r2SCAN run on CdZn3Te4 (space group R3m, rhombohedral) finished: total (electronic + ionic) dielectric constant = 10.7